First-principles data

formula & symmetry & method & result \\
\hline
RbZnScBr₆ & P312 & PET-OMAD-S (machine-learned potential) & elastic stiffness coefficient c44 6.16 GPa; isotropic Poisson ratio (VRH) 0.295; polycrystalline longitudinal sound velocity 2.619 km s⁻¹; S-wave velocity of the polycrystalline material 1.411 km s⁻¹; Debye characteristic temperature from elastic data 145.3 K \\
magnesium indium selenide & I4̄2m & r²SCAN & a 5.816 angstrom; c-axis lattice parameter 11.89 angstrom; density ρ 4.705 g/cm3; average distance from each atom to its closest neighbor 2.591 angstrom \\
SrCa₂As₂ & P3̄m1 & HSE06 & calculated lowest direct bandgap 2.369 eV; hole effective mass (harmonic mean over directions) 0.510 m_0 \\
Y₃CuZn₂ & P4/mmm & HSE06 & elastic stiffness coefficient c33 100.0 GPa; elastic stiffness coefficient c44 39.70 GPa; isotropic Poisson ratio (VRH) 0.272; polycrystalline longitudinal sound velocity 4.376 km s⁻¹; S-wave velocity of the polycrystalline material 2.451 km s⁻¹; Debye characteristic temperature from elastic data 287.6 K \\